Simulation summary

Within r2SCAN+rVV10, an isolated Cl adatom on the bare GaAs(110) surface is found to have an adatom–Ga bond length (shortest) at the lowest-barrier diffusion transition state of 2.75 Å, a transition-state height above the clean surface's topmost atom, for the lowest-barrier hop of 0.88 Å, a Bader charge at the transition state of the lowest-barrier hop of -0.63 e and an abs(μ_spin) on the adatom (Hirshfeld, easiest-hop saddle) of 0.13 μB.